Computed values

Within r2SCAN, diffusion of the Al vacancy along the Σ5 (310)[001] symmetric tilt grain boundary in CsCl-type RhAl (remark: not checked against measurements) is found to have an E_segr vs the same defect in bulk RhAl (<0 = bound) of -0.17 eV.